Relaxed structures from a DFT study of SiH2I adsorbed on Si-terminated tetragonal MoSi2(112) precovered with 9.7 CO per nm²

They can include metastable forms and reference structures, such as a clean host or a free molecule. Learned potentials proposed many of the starting structures, and made any amorphous part.

A slab (C12H2IMo24O12Si61), relaxed in rev-vdW-DF2 with the first 48 atoms held:
112
Lattice="12.8556 0 0 -3.222 9.6417 0 0 0 27.5" pbc="T T F"
Si 3.178 3.18 6
Si 9.606 3.18 6
Si -0.039 6.394 6
Si 6.389 6.394 6
Si 3.172 9.608 6
Si 9.6 9.608 6
Si 5.609 2.397 6.673
Si 12.036 2.397 6.673
Si 2.392 5.611 6.673
Si 8.82 5.611 6.673
Si -0.825 8.825 6.673
Si 5.603 8.825 6.673
Mo 1.581 1.583 7.321
Mo 8.009 1.583 7.321
Mo 4.793 4.797 7.321
Mo 11.22 4.797 7.321
Mo 1.576 8.011 7.321
Mo 8.004 8.011 7.321
Si 3.982 0.769 7.968
Si 10.41 0.769 7.968
Si 0.765 3.983 7.968
Si 7.193 3.983 7.968
Si 3.977 7.197 7.968
Si 10.404 7.197 7.968
Si 3.196 3.199 8.641
Si 9.624 3.199 8.641
Si -0.02 6.413 8.641
Si 6.407 6.413 8.641
Si 3.191 9.627 8.641
Si 9.619 9.627 8.641
Mo 5.597 2.385 9.289
Mo 12.024 2.385 9.289
Mo 2.38 5.599 9.289
Mo 8.808 5.599 9.289
Mo -0.836 8.813 9.289
Mo 5.591 8.813 9.289
Si 1.57 1.571 9.937
Si 7.997 1.571 9.937
Si 4.781 4.785 9.937
Si 11.209 4.785 9.937
Si 1.564 7.999 9.937
Si 7.992 7.999 9.937
Si 4 0.787 10.609
Si 10.428 0.787 10.609
Si 0.784 4.001 10.609
Si 7.212 4.001 10.609
Si 3.995 7.215 10.609
Si 10.423 7.215 10.609
Mo 9.606 9.632 11.228
Mo 3.224 3.201 11.289
Mo 9.598 3.155 11.296
Mo -0.059 6.438 11.335
Mo 6.41 6.404 11.303
Mo 3.182 9.605 11.312
Si 8.922 5.515 11.828
Si 2.401 5.59 11.826
Si 5.575 2.39 11.938
Si 5.555 8.833 11.917
Si 12.056 2.374 11.987
Si -0.905 8.867 11.96
Si 8 8.199 12.339
Si 8.036 1.615 12.65
Si 4.83 4.81 12.584
Si -1.605 4.827 12.74
Si 1.516 7.998 12.664
Si 1.448 1.529 12.902
Mo 0.815 4.07 13.114
Mo 4.046 0.766 13.309
Mo 10.368 0.773 13.27
Mo 7.227 4.02 13.303
Mo 10.304 7.267 13.289
Mo 4.023 7.203 13.363
Si 9.814 3.257 13.844
Si 7.777 6.396 13.781
Si 3.192 9.603 13.797
Si 3.025 3.168 14.026
Si 0.013 6.331 13.989
Si 2.289 5.654 14.345
Si 9.139 9.294 14.256
Si 6.204 8.232 14.425
Si 5.597 2.512 14.532
Si -0.935 8.983 14.65
C 0.631 1.013 14.772
Si -0.242 2.704 14.883
Si 5.549 5.716 14.89
C 10.243 6.346 15.055
C 10.091 0.996 15.24
C 7.776 3.897 15.244
C 3.512 7.788 15.21
C 4.145 0.601 15.315
C 4.285 3.523 15.338
C 6.756 1.233 15.383
C -0.135 7.518 15.584
O 1.59 0.507 15.688
O 4.676 4.697 15.95
O 10.164 5.874 16.117
C 6.128 7.2 16.147
C 8.79 8.698 16.103
C 2.279 5.39 16.252
O 3.253 7.973 16.337
O 7.298 1.009 16.414
O 10.001 1.043 16.404
O 7.968 3.887 16.393
O 4.282 0.514 16.47
O 0.072 7.264 16.741
Si -0.916 3.415 17.061
H -0.465 4.828 17.158
O 8.966 8.398 17.189
O 6.308 7.261 17.317
H 10.502 3.302 17.41
O 2.163 5.222 17.372
I 0.439 2.102 18.639

A slab (C12H2IMo24O12Si61), relaxed in rev-vdW-DF2 with the first 48 atoms held:
112
Lattice="12.8556 0 0 -3.222 9.6417 0 0 0 27.5" pbc="T T F"
Si 3.178 3.18 6
Si 9.606 3.18 6
Si -0.039 6.394 6
Si 6.389 6.394 6
Si 3.172 9.608 6
Si 9.6 9.608 6
Si 5.609 2.397 6.673
Si 12.036 2.397 6.673
Si 2.392 5.611 6.673
Si 8.82 5.611 6.673
Si -0.825 8.825 6.673
Si 5.603 8.825 6.673
Mo 1.581 1.583 7.321
Mo 8.009 1.583 7.321
Mo 4.793 4.797 7.321
Mo 11.22 4.797 7.321
Mo 1.576 8.011 7.321
Mo 8.004 8.011 7.321
Si 3.982 0.769 7.968
Si 10.41 0.769 7.968
Si 0.765 3.983 7.968
Si 7.193 3.983 7.968
Si 3.977 7.197 7.968
Si 10.404 7.197 7.968
Si 3.196 3.199 8.641
Si 9.624 3.199 8.641
Si -0.02 6.413 8.641
Si 6.407 6.413 8.641
Si 3.191 9.627 8.641
Si 9.619 9.627 8.641
Mo 5.597 2.385 9.289
Mo 12.024 2.385 9.289
Mo 2.38 5.599 9.289
Mo 8.808 5.599 9.289
Mo -0.836 8.813 9.289
Mo 5.591 8.813 9.289
Si 1.57 1.571 9.937
Si 7.997 1.571 9.937
Si 4.781 4.785 9.937
Si 11.209 4.785 9.937
Si 1.564 7.999 9.937
Si 7.992 7.999 9.937
Si 4 0.787 10.609
Si 10.428 0.787 10.609
Si 0.784 4.001 10.609
Si 7.212 4.001 10.609
Si 3.995 7.215 10.609
Si 10.423 7.215 10.609
Mo -0.031 6.423 11.247
Mo 9.586 9.612 11.245
Mo 3.221 3.183 11.298
Mo 9.63 3.179 11.287
Mo 6.375 6.381 11.289
Mo 3.182 9.61 11.303
Si 12.029 2.389 11.848
Si 5.615 2.432 11.905
Si 2.33 5.53 11.925
Si -0.809 8.819 11.945
Si 5.545 8.791 11.892
Si 8.883 5.604 11.974
Si 1.616 1.538 12.541
Si 8.023 1.573 12.59
Si -1.55 4.97 12.646
Si 7.984 7.971 12.575
Si 1.517 8.084 12.568
Si 4.761 4.799 12.742
Mo 0.747 3.845 13.162
Mo 7.364 3.964 13.235
Mo 10.372 0.836 13.337
Mo 4.099 0.857 13.276
Mo -2.423 7.383 13.278
Mo 3.802 7.249 13.483
Si 9.744 3.312 13.741
Si 9.439 9.625 13.734
Si 6.426 0.036 13.832
Si 6.704 6.234 13.87
Si 3.001 3.212 13.961
Si 1.521 5.923 14.326
C 0.847 1.529 14.359
C -1.354 4.093 14.438
Si 6.108 8.464 14.443
Si 5.646 2.649 14.493
Si -0.921 9.2 14.735
Si 12.01 2.28 14.809
Si -0.779 6.466 14.985
C 9.518 6.908 14.999
C 4.306 3.775 15.1
C 9.783 1.137 15.22
C 7.72 4.039 15.214
C 4.074 0.795 15.29
C 3.112 7.732 15.282
O 1.56 0.982 15.445
C 6.617 1.329 15.494
Si 5.01 6.218 15.454
O -1.281 4.947 15.561
O 8.991 6.712 16.016
O 4.431 4.756 16.053
C 1.728 5.479 16.206
C -0.596 7.876 16.247
O 9.472 1.336 16.329
O 2.669 8.05 16.327
O 7.873 4.089 16.368
C 5.72 7.771 16.35
O 4.135 0.862 16.457
O 6.947 1.057 16.593
Si -0.655 2.248 17.177
O 1.63 5.196 17.309
O -0.449 8.092 17.415
O 5.865 8.199 17.446
H 0.662 2.866 17.485
H 11.087 2.981 17.835
I 9.039 9.569 17.964

A slab (C12H2IMo24O12Si61), relaxed in rev-vdW-DF2 with the first 48 atoms held:
112
Lattice="12.8556 0 0 -3.222 9.6417 0 0 0 27.5" pbc="T T F"
Si 3.178 3.18 6
Si 9.606 3.18 6
Si -0.039 6.394 6
Si 6.389 6.394 6
Si 3.172 9.608 6
Si 9.6 9.608 6
Si 5.609 2.397 6.673
Si 12.036 2.397 6.673
Si 2.392 5.611 6.673
Si 8.82 5.611 6.673
Si -0.825 8.825 6.673
Si 5.603 8.825 6.673
Mo 1.581 1.583 7.321
Mo 8.009 1.583 7.321
Mo 4.793 4.797 7.321
Mo 11.22 4.797 7.321
Mo 1.576 8.011 7.321
Mo 8.004 8.011 7.321
Si 3.982 0.769 7.968
Si 10.41 0.769 7.968
Si 0.765 3.983 7.968
Si 7.193 3.983 7.968
Si 3.977 7.197 7.968
Si 10.404 7.197 7.968
Si 3.196 3.199 8.641
Si 9.624 3.199 8.641
Si -0.02 6.413 8.641
Si 6.407 6.413 8.641
Si 3.191 9.627 8.641
Si 9.619 9.627 8.641
Mo 5.597 2.385 9.289
Mo 12.024 2.385 9.289
Mo 2.38 5.599 9.289
Mo 8.808 5.599 9.289
Mo -0.836 8.813 9.289
Mo 5.591 8.813 9.289
Si 1.57 1.571 9.937
Si 7.997 1.571 9.937
Si 4.781 4.785 9.937
Si 11.209 4.785 9.937
Si 1.564 7.999 9.937
Si 7.992 7.999 9.937
Si 4 0.787 10.609
Si 10.428 0.787 10.609
Si 0.784 4.001 10.609
Si 7.212 4.001 10.609
Si 3.995 7.215 10.609
Si 10.423 7.215 10.609
Mo 9.62 9.615 11.203
Mo 3.18 3.18 11.328
Mo 9.642 3.188 11.336
Mo -0.022 6.404 11.297
Mo 6.393 6.419 11.318
Mo 3.146 9.607 11.279
Si 2.427 5.577 11.83
Si 5.532 8.931 11.806
Si 5.602 2.4 11.937
Si 12.002 2.365 11.918
Si -0.857 8.846 11.879
Si 8.773 5.596 12.055
Si 8.186 8.017 12.507
Si 11.203 4.83 12.608
Si 1.593 8.078 12.63
Si 1.562 1.503 12.722
Si 4.879 4.854 12.718
Si 8.029 1.557 12.754
Mo 10.436 0.741 13.153
Mo 7.243 3.919 13.156
Mo 4.01 0.803 13.313
Mo 0.779 4.051 13.29
Mo 3.922 7.231 13.263
Mo -2.353 7.265 13.266
Si -0.002 6.511 13.787
Si 6.227 7.904 13.817
Si 3.2 9.589 13.831
Si 3.189 3.246 13.852
Si 9.592 3.204 13.947
Si -0.29 1.816 14.332
Si 2.256 5.827 14.376
Si -0.956 9.013 14.508
Si 6.022 2.353 14.646
Si 9.078 9.067 14.676
C 7.176 5.047 14.809
C -0.075 4.427 15.035
C 10.03 6.505 15.065
C 6.715 9.152 15.111
C 4.218 7.359 15.246
C 3.847 1.03 15.312
C 4.643 3.559 15.303
Si 8.93 1.04 15.383
O 7.05 5.702 15.76
C 0.045 7.968 15.815
O 7.863 8.827 15.851
C 7.051 1.387 16.025
C -2.292 9.323 15.979
O -0.472 4.771 16.091
C 12.061 2.184 16.247
Si 10.192 2.801 16.23
O 9.832 6.147 16.151
O 4.491 4.266 16.26
C 2.254 5.594 16.276
O 4.337 7.465 16.4
O 3.721 1.15 16.468
O 0.26 7.697 16.918
O 6.698 0.994 17.109
O -0.131 2.132 17.245
O -2.236 9.259 17.162
O 2.105 5.499 17.401
H 8.2 4.46 18.141
Si 9.57 3.886 18.217
H 10.576 4.867 18.702
I 9.568 1.891 19.66

A slab (C12H2IMo24O12Si61), relaxed in rev-vdW-DF2 with the first 48 atoms held:
112
Lattice="12.8556 0 0 -3.222 9.6417 0 0 0 27.5" pbc="T T F"
Si 3.178 3.18 6
Si 9.606 3.18 6
Si -0.039 6.394 6
Si 6.389 6.394 6
Si 3.172 9.608 6
Si 9.6 9.608 6
Si 5.609 2.397 6.673
Si 12.036 2.397 6.673
Si 2.392 5.611 6.673
Si 8.82 5.611 6.673
Si -0.825 8.825 6.673
Si 5.603 8.825 6.673
Mo 1.581 1.583 7.321
Mo 8.009 1.583 7.321
Mo 4.793 4.797 7.321
Mo 11.22 4.797 7.321
Mo 1.576 8.011 7.321
Mo 8.004 8.011 7.321
Si 3.982 0.769 7.968
Si 10.41 0.769 7.968
Si 0.765 3.983 7.968
Si 7.193 3.983 7.968
Si 3.977 7.197 7.968
Si 10.404 7.197 7.968
Si 3.196 3.199 8.641
Si 9.624 3.199 8.641
Si -0.02 6.413 8.641
Si 6.407 6.413 8.641
Si 3.191 9.627 8.641
Si 9.619 9.627 8.641
Mo 5.597 2.385 9.289
Mo 12.024 2.385 9.289
Mo 2.38 5.599 9.289
Mo 8.808 5.599 9.289
Mo -0.836 8.813 9.289
Mo 5.591 8.813 9.289
Si 1.57 1.571 9.937
Si 7.997 1.571 9.937
Si 4.781 4.785 9.937
Si 11.209 4.785 9.937
Si 1.564 7.999 9.937
Si 7.992 7.999 9.937
Si 4 0.787 10.609
Si 10.428 0.787 10.609
Si 0.784 4.001 10.609
Si 7.212 4.001 10.609
Si 3.995 7.215 10.609
Si 10.423 7.215 10.609
Mo -0.018 6.42 11.23
Mo 3.209 3.189 11.323
Mo 9.625 3.172 11.258
Mo 6.378 6.381 11.283
Mo 3.169 9.623 11.314
Mo 9.602 9.62 11.299
Si 12.023 2.389 11.872
Si 5.609 2.451 11.904
Si 2.353 5.559 11.938
Si -0.829 8.801 11.92
Si 5.554 8.791 11.902
Si 8.875 5.592 11.967
Si 1.563 1.602 12.531
Si 8.04 1.556 12.588
Si -1.591 4.948 12.617
Si 8.029 7.97 12.607
Si 1.527 8.068 12.577
Si 4.701 4.807 12.866
Mo 0.694 3.912 13.151
Mo 7.394 3.939 13.232
Mo -2.396 7.294 13.227
Mo 10.427 0.805 13.286
Mo 4.009 0.88 13.293
Mo 3.855 7.308 13.458
Si 9.748 3.251 13.721
Si 12.77 0.029 13.825
Si 6.717 6.221 13.84
Si 6.369 0.079 13.855
Si 2.817 3.165 14.017
Si 5.626 2.667 14.439
Si 1.514 5.953 14.353
Si 6.16 8.473 14.406
C 11.385 4.032 14.454
Si -0.554 8.741 14.49
Si -0.558 2.372 14.749
C 4.316 3.961 14.769
Si -0.801 6.293 14.95
C 9.502 7.038 14.976
C 9.74 1.191 15.116
C 7.767 4.094 15.202
C 3.772 1.059 15.274
C 3.219 7.803 15.278
C -2.042 9.559 15.383
Si 5.061 6.27 15.467
C 6.465 1.395 15.578
O -1.469 4.876 15.576
O 4.42 4.784 15.91
O 8.98 6.965 16.013
O 9.37 1.442 16.198
C 1.767 5.588 16.201
C -0.322 7.58 16.231
C 5.884 7.807 16.32
O 2.795 8.128 16.33
O 3.699 1.182 16.434
O 7.929 4.186 16.352
O -2.421 9.588 16.523
O 6.74 1.129 16.69
Si 12.053 2.16 17.17
O 1.785 5.519 17.343
O -0.007 7.889 17.329
O 6.175 8.227 17.391
H 11.486 0.838 17.528
H 11.119 3.262 17.528
I 1.229 2.501 18.503

A slab (C12H2IMo24O12Si61), relaxed in rev-vdW-DF2 with the first 48 atoms held:
112
Lattice="12.8556 0 0 -3.222 9.6417 0 0 0 27.5" pbc="T T F"
Si 3.178 3.18 6
Si 9.606 3.18 6
Si -0.039 6.394 6
Si 6.389 6.394 6
Si 3.172 9.608 6
Si 9.6 9.608 6
Si 5.609 2.397 6.673
Si 12.036 2.397 6.673
Si 2.392 5.611 6.673
Si 8.82 5.611 6.673
Si -0.825 8.825 6.673
Si 5.603 8.825 6.673
Mo 1.581 1.583 7.321
Mo 8.009 1.583 7.321
Mo 4.793 4.797 7.321
Mo 11.22 4.797 7.321
Mo 1.576 8.011 7.321
Mo 8.004 8.011 7.321
Si 3.982 0.769 7.968
Si 10.41 0.769 7.968
Si 0.765 3.983 7.968
Si 7.193 3.983 7.968
Si 3.977 7.197 7.968
Si 10.404 7.197 7.968
Si 3.196 3.199 8.641
Si 9.624 3.199 8.641
Si -0.02 6.413 8.641
Si 6.407 6.413 8.641
Si 3.191 9.627 8.641
Si 9.619 9.627 8.641
Mo 5.597 2.385 9.289
Mo 12.024 2.385 9.289
Mo 2.38 5.599 9.289
Mo 8.808 5.599 9.289
Mo -0.836 8.813 9.289
Mo 5.591 8.813 9.289
Si 1.57 1.571 9.937
Si 7.997 1.571 9.937
Si 4.781 4.785 9.937
Si 11.209 4.785 9.937
Si 1.564 7.999 9.937
Si 7.992 7.999 9.937
Si 4 0.787 10.609
Si 10.428 0.787 10.609
Si 0.784 4.001 10.609
Si 7.212 4.001 10.609
Si 3.995 7.215 10.609
Si 10.423 7.215 10.609
Mo 9.622 9.619 11.241
Mo 9.637 3.189 11.326
Mo -0.013 6.398 11.299
Mo 6.38 6.407 11.291
Mo 3.148 9.606 11.298
Mo 3.187 3.181 11.352
Si 2.412 5.599 11.845
Si 5.549 8.893 11.834
Si 11.995 2.379 11.902
Si -0.857 8.845 11.891
Si 5.595 2.393 11.957
Si 8.785 5.58 12.029
Si 8.143 7.959 12.478
Si 11.197 4.802 12.619
Si 1.612 8.026 12.623
Si 1.598 1.581 12.652
Si 8.046 1.564 12.673
Si 4.917 4.841 12.727
Mo 10.419 0.784 13.141
Mo 7.27 3.919 13.166
Mo -2.36 7.275 13.23
Mo 3.959 0.764 13.324
Mo 0.795 4.078 13.328
Mo 3.947 7.244 13.316
Si -0.027 6.433 13.768
Si 3.188 9.594 13.812
Si 3.354 3.169 13.935
Si 6.292 7.926 13.92
Si 9.622 3.213 13.973
Si -0.321 1.93 14.328
Si 9.216 9.234 14.263
Si 2.679 5.425 14.413
Si -0.93 8.925 14.54
Si 6.336 2.241 14.693
C 7.239 5.053 14.817
C 0.098 4.515 15.14
C 10.125 6.508 15.05
C 7 9.172 15.143
C 4.102 0.789 15.329
C 4.183 7.439 15.299
C 0.333 7.649 15.308
Si 9.206 1.039 15.477
C 4.953 3.325 15.509
O 8.274 8.908 15.68
O 7.151 5.682 15.79
C 7.336 1.36 16.125
O 9.954 6.173 16.147
C 12.091 2.204 16.235
O -0.307 4.774 16.215
Si 10.276 2.929 16.289
C 2.524 5.294 16.291
O 0.954 7.463 16.317
C -1.632 9.285 16.322
O 4.14 0.769 16.496
O 4.852 3.956 16.504
O 4.294 7.559 16.453
O 7.01 1.041 17.238
O -0.046 1.956 17.173
O 2.374 5.103 17.407
O -1.927 9.004 17.391
H 8.162 4.396 18.212
Si 9.573 3.927 18.292
H 10.497 4.99 18.768
I 9.733 1.962 19.764

A slab (C12Mo24O12Si60), relaxed in rev-vdW-DF2 with the first 48 atoms held:
108
Lattice="12.8556 0 0 -3.222 9.6417 0 0 0 27.5" pbc="T T F"
Si 3.178 3.18 6
Si 9.606 3.18 6
Si -0.039 6.394 6
Si 6.389 6.394 6
Si 3.172 9.608 6
Si 9.6 9.608 6
Si 5.609 2.397 6.673
Si 12.036 2.397 6.673
Si 2.392 5.611 6.673
Si 8.82 5.611 6.673
Si -0.825 8.825 6.673
Si 5.603 8.825 6.673
Mo 1.581 1.583 7.321
Mo 8.009 1.583 7.321
Mo 4.793 4.797 7.321
Mo 11.22 4.797 7.321
Mo 1.576 8.011 7.321
Mo 8.004 8.011 7.321
Si 3.982 0.769 7.968
Si 10.41 0.769 7.968
Si 0.765 3.983 7.968
Si 7.193 3.983 7.968
Si 3.977 7.197 7.968
Si 10.404 7.197 7.968
Si 3.196 3.199 8.641
Si 9.624 3.199 8.641
Si -0.02 6.413 8.641
Si 6.407 6.413 8.641
Si 3.191 9.627 8.641
Si 9.619 9.627 8.641
Mo 5.597 2.385 9.289
Mo 12.024 2.385 9.289
Mo 2.38 5.599 9.289
Mo 8.808 5.599 9.289
Mo -0.836 8.813 9.289
Mo 5.591 8.813 9.289
Si 1.57 1.571 9.937
Si 7.997 1.571 9.937
Si 4.781 4.785 9.937
Si 11.209 4.785 9.937
Si 1.564 7.999 9.937
Si 7.992 7.999 9.937
Si 4 0.787 10.609
Si 10.428 0.787 10.609
Si 0.784 4.001 10.609
Si 7.212 4.001 10.609
Si 3.995 7.215 10.609
Si 10.423 7.215 10.609
Mo 9.61 9.636 11.219
Mo 3.211 3.184 11.302
Mo 9.598 3.157 11.296
Mo -0.058 6.423 11.334
Mo 6.412 6.407 11.319
Mo 3.18 9.603 11.323
Si 8.914 5.527 11.836
Si 2.394 5.587 11.83
Si 5.578 2.389 11.944
Si 12.028 2.387 11.906
Si 5.566 8.824 11.933
Si -0.914 8.821 11.971
Si 8.02 8.214 12.36
Si 1.568 1.606 12.613
Si 4.821 4.811 12.6
Si 8.062 1.605 12.663
Si -1.607 4.824 12.745
Si 1.51 7.991 12.67
Mo 0.809 4.04 13.119
Mo 4.014 0.778 13.322
Mo 10.438 0.813 13.344
Mo 7.21 4.016 13.311
Mo 10.287 7.266 13.315
Mo 4.004 7.201 13.375
Si 9.736 3.303 13.834
Si 7.726 6.403 13.789
Si 3.198 9.604 13.798
Si 0.025 6.339 13.992
Si 3.015 3.146 14.065
Si 2.268 5.636 14.359
Si 9.072 9.175 14.449
Si -0.26 2.304 14.477
Si 6.175 8.263 14.471
Si 5.585 2.512 14.551
Si -0.975 9.025 14.667
Si 5.512 5.733 14.925
C 10.283 6.274 15.057
C 3.431 7.76 15.214
C 4.168 0.572 15.316
C 0.42 0.833 15.281
C 10.126 1.173 15.304
C 7.733 3.92 15.262
C 6.759 1.223 15.38
C 4.274 3.518 15.367
C -0.18 7.522 15.577
O 1.602 0.494 15.85
O 4.649 4.695 15.974
O 10.248 5.765 16.101
C 2.139 5.302 16.235
C 6 7.224 16.196
C 8.598 8.48 16.216
O 3.135 7.943 16.332
O 7.327 0.994 16.397
O 7.927 3.916 16.409
O 4.304 0.475 16.47
O 10.04 1.323 16.453
O -0.021 7.253 16.737
O 1.92 5.045 17.324
O 8.773 8.253 17.324
O 6.054 7.306 17.375
